monoclinic Na2LaBiTe4 (space group P2/m, No. 10), substitutional Sr impurity at the La site (Sr_La), 1 in 4 / HSE06 / computed gap between filled and empty levels 0.000 eV
tetragonal FeAlO4 (space group I41md, No. 109), neutral vacancy on the O sublattice (V_O) (next to 2 Al and 1 Fe), 36-atom cell / WC (remark: not the ground state) / net spin moment of the cell 18 μB / largest spin moment on one atom 2.916 μB